First-principles data

crystal	symmetry	case	theory	remark	result
amorphous SiCN:H dielectric whose H atomic fraction is 39% (represented by Si36N22C28H54)	-	one CO molecule, at one cell's lowest site, centred 2.78 Å from the nearest atom of the undisturbed glass, closest contact C to H 2.69 Å	rev-vdW-DF2 on r2SCAN+rVV10 geometries	not checked against measurements; the glass is a bond-switching model; for the intact gas, which may also react with the glass	dissolution energy (referenced to the free gas, negative if favorable) -0.29 eV
Ti2N	P42/mnm	F trapped at a vacancy of N, F next to 6 Ti, including the vacancy's formation, F taken from F2 gas, removed N referred to the pure element	r2SCAN+rVV10 on rescaled r2SCAN geometries	not checked against measurements	solution energy without ZPE correction 0.96 eV; solution energy with zero-point vibrational energy (ZPVE) evaluated at the r2SCAN level 1.00 eV
NbN (niobium nitride)	P-6m2	Ru_Nb, rich limits set by the pure elements or spontaneous vacancies, ignoring other compounds	RPBE on r2SCAN geometries	not checked against measurements	solution energy of Ru under Nb-rich conditions, relative to bulk Ru 3.51 eV; solution energy of Ru under N-rich conditions, relative to bulk Ru 1.60 eV
amorphous sp²-bonded BN	-	one Cl2 molecule, at one cell's lowest site, centred 3.02 Å from the nearest atom of the undisturbed glass, closest contact Cl to N 2.34 Å	rev-vdW-DF2 on r2SCAN+rVV10 geometries	not checked against measurements; the glass is a bond-switching model; for the intact gas, which may also react with the glass	dissolution energy (referenced to the free gas, negative if favorable) -0.83 eV
W (tungsten)	Pm-3n	Ru_W, the lowest of the inequivalent sites	r²SCAN	not checked against measurements	dissolution energy of Ru, referenced to bulk Ru -0.02 eV
Mg atom inserted into amorphous AlN	-	charge +2, Fermi level at mid-gap, mean over cells' lowest sites	DD-PBE0 on r2SCAN geometries	not checked against measurements; a learned potential made the glass; the glass settled further in some cells	solution energy referenced to the isolated Mg atom -1.83 eV
borophosphosilicate glass (BPSG) with 3 B and 2 P atoms per 14 Si atoms (Si28B6P4O75 cell)	-	one CO molecule, at one cell's lowest site, centred 2.84 Å from the nearest atom of the undisturbed glass, closest contact O to O 2.89 Å	PBE0-D3(BJ) on r2SCAN+rVV10 geometries	not checked against measurements; the glass is a bond-switching model	dissolution energy (referenced to the free gas, negative if favorable) -0.25 eV
regular-density glassy SiO2 (structure created by bond switching)	-	one NH3 molecule, at one cell's lowest site, centred 2.28 Å from the nearest atom of the undisturbed glass, closest contact N to Si 2.03 Å	r2SCAN on r2SCAN+rVV10 geometries	not checked against measurements; the glass is a bond-switching model	dissolution energy (referenced to the free gas, negative if favorable) -0.63 eV
Al (aluminum)	Fm-3m	B_i, most stable site, B next to 6 Al, B taken from α-rhombohedral B	r²SCAN	this method missed its lab check on heats of solution	solution energy without ZPE correction 1.53 eV
RuAl (ruthenium aluminide)	Pm-3m	P bound to the Ru vacancy, P next to 7 Ru and 4 Al, one Al atom moved from its own site to a site of Ru, including the vacancy's formation, P taken from PH3 with release of H2, removed Ru referred to the pure element	r²SCAN	not checked against measurements	solution energy without ZPE correction -0.20 eV; ZPE-corrected solution energy -0.39 eV
amorphous SiCN:H dielectric whose H atomic fraction is 21% (represented by Si46N32C26H28)	-	one CH4 molecule, at one cell's lowest site, centred 1.74 Å from the nearest atom of the undisturbed glass, closest contact H to H 2.13 Å	r2SCAN on r2SCAN+rVV10 geometries	not checked against measurements; the glass is a bond-switching model; bonds of the glass change; for the intact gas, which may also react with the glass; counted from a lower form of the glass	dissolution energy (referenced to the free gas, negative if favorable) -0.02 eV
Ag atom inserted into amorphous Ru50Ta50	-	relaxed from the largest voids, mean over sites	r²SCAN	not checked against measurements; a learned potential made the glass	dissolution energy relative to bulk Ag 1.57 eV